Calculated properties

HSE06 on r2SCAN geometries run on low-density a-InGaZnO4 model with ρ = 5.53 g·cm⁻³, O atom (bonded to 1 Ga and 3 Zn; 4.00 Å from the defect) at interstitial H (charge +1; as a hydroxyl; nearest metals Zn at 2.4 Å, Zn at 2.4 Å, Zn at 2.4 Å, Ga at 2.4 Å and In at 2.7 Å) (remark: such values missed their lab check; a learned potential made the glass) finished: ¹⁷O QCC (C_Q) = 4.18 MHz
HSE06-D3//r2SCAN+rVV10 run on adsorbed H2Se on amorphous SiO2 at an OH coverage of 4.1 groups per nm², intact molecule, surface coverage 0.69 nm^-2 (remark: the same calculation in r2SCAN+rVV10 missed its lab check; one small patch, and a learned potential made the glass; the surface is metastable, as it has a lower form) finished: adsorption energy E_ads (negative = exothermic) = -0.57 eV